DFT results

Calculations on Y2TaCo2 in Immm (+3% biaxial strain in the (001) plane) with SevenNet-0 (machine-learned potential) yield a V/N of 19.7 Å3/atom.
Calculations on In3BP4 in Imm2, #44 (+1.2% biaxial strain parallel to (001)) with r2SCAN meta-GGA yield a V/N of 23.2 Å3/atom.
Calculations on Rb2CuAgHfTe4 in C222 (at 3 GPa) with HSE06 hybrid DFT yield a V/N of 30.6 Å3/atom.
Calculations on La2CdPtO6 in R-3 with PET-OMAD-S+D3(BJ) (machine-learned potential) yield a V/N of 13.5 Å3/atom.